DFT results

## SrY₂Te₄ [P2/m]
r²SCAN results
effective mass of electrons: 0.39 mₑ

## Zr₂Ag₂ZnF₁₄ [C2/m]
PBEsol results
effective mass of electrons: 1.59 mₑ

## LaScAl2O6 [Imm2], -1.6% biaxial strain in the (001) plane
PBEsol results
effective mass of electrons: 1.64 mₑ

## AuBSe₂ [I4̄2d]
r²SCAN results
effective mass of electrons: 0.10 mₑ

## Cd5HgS5Se [Cm]
GLLB-SC results
effective mass of electrons: 0.13 mₑ

## MgHg₂STe₂ [Cm]
HLE16 results
effective mass of electrons: 0.13 mₑ

## C31H19N3 [Cc], at 4.5 GPa
rVV10 results
effective mass of electrons: 3.70 mₑ

## BaSiS₃ [C2/m]
PBEsol results
effective mass of electrons: 0.72 mₑ

## NaBiZr2O6 [C2/m]
PBEsol results
effective mass of electrons: 1.47 mₑ

## platinum(II) sulfide [P4₂/m], [100], [001] shear strain component = +1.5%
PBEsol results
remark: doubtful: the gap is so narrow that the bands may be inverted
effective mass of electrons: 0.78 mₑ

## ordered In₀.₅Al₀.₅P [P3m1]
HSE06 results
effective mass of electrons: 0.35 mₑ

## Na₂TiWN₄ [I4̄]
WC results
remark: doubtful
effective mass of electrons: 0.87 mₑ

## zinc-blende beryllium sulfide, +1.5% biaxial (111) strain at constant perpendicular cell length
r²SCAN results
effective mass of electrons: 0.37 mₑ

## Al5Ga2P6As [R3m], at 1 GPa
r²SCAN results
effective mass of electrons: 0.34 mₑ

## ScInGaAlAs4 [Pm], at 1 GPa
AM05 results
effective mass of electrons: 0.10 mₑ

## AgBC₄As₄ [P4̄3m]
LMBJ results
effective mass of electrons: 2.08 mₑ

## Sn3GeSi2 [C2221]
SCAN results
effective mass of electrons: 0.02 mₑ

## delafossite copper indium oxide, [11̄00], [112̄0] shear strain component = +3%
PBEsol results
effective mass of electrons: 0.50 mₑ

## NaCuIn₂Se₂Te₂ [C2]
r²SCAN results
effective mass of electrons: 0.11 mₑ

## PbMg₄S₃Se₂ [Imm2]
r²SCAN+rVV10 results
effective mass of electrons: 1.19 mₑ

## AuRhO₂ [R3̄m], [11̄00], [0001] shear strain component = +5.4%
BLYP results
remark: doubtful
effective mass of electrons: 0.47 mₑ

## La₃Y₂AlO₉ [P3m1]
r²SCAN results
effective mass of electrons: 0.87 mₑ

## PbSnS₂ [Amm2]
LDA results
effective mass of electrons: 0.20 mₑ

## PbPdSe₂O₆ [C2/c]
HSE06 results
effective mass of electrons: 1.42 mₑ

## ordered Ge₀.₉Si₀.₁ [I4̄]
PBEsol results
remark: doubtful: the gap is so narrow that the bands may be inverted
effective mass of electrons: 0.11 mₑ

## C₁₀H₄Cl₂N₂S [P1̄]
LDA results
remark: doubtful
effective mass of electrons: 3.25 mₑ

## HgCoC₄N₄Se₄ [I4̄], -0.8% (001) biaxial strain
HSE06 results
effective mass of electrons: 3.96 mₑ

## MgCu₂F₁₂ [P4̄m2], at 1 gigapascals
r²SCAN+rVV10 results
remark: doubtful
effective mass of electrons: 0.76 mₑ

## Sr3Ga3Ge2TaO14 [P321], +3% biaxial strain in the (0001) plane
PBEsol results
effective mass of electrons: 0.40 mₑ

## chalcopyrite cadmium silicon arsenide, -0.75% (100) biaxial strain
HSE06 results
effective mass of electrons: 0.09 mₑ

## C4H8N10O8 [P-1], at 3 GPa
HSEsol results
remark: doubtful
effective mass of electrons: 3.74 mₑ

## Y2SiCrO8 [I-4], on the lattice of Y2SiMoO8
PBEsol results
effective mass of electrons: 3.02 mₑ